Calculated properties

Q: What does r²SCAN give for FeRbAs [#129]?
A: The theoretical density is 3.63 g/cm^3, the ΔE vs. competing phases is 37 meV/atom, the cohesive energy (E_coh) is 3.10 eV per atom and the density of states at the Fermi level is 0.68 per eV per atom.